Simulation summary

## Sc2GeSnO6 [R3, #146]
PBEsol results
theoretical E_gap: 2.07 eV

## SnGeHfO6 [P312, #149]
SOGGA11 results
incompressibility: 181 GPa

## AlIn3PAs3 [R3m, #160], +3% uniaxial strain along [1-100], other dimensions held
MACE-MPA-0 (machine-learned potential) results
strain-induced change in total energy: 7.215 meV/atom
uniaxial stress (+ tensile, − compressive): 2.767 GPa

## Cd2MgSe3 [P-3m1, #164]
PBEsol results
lowest ω_opt(Γ) (< 0 if imaginary): 46.68 cm^-1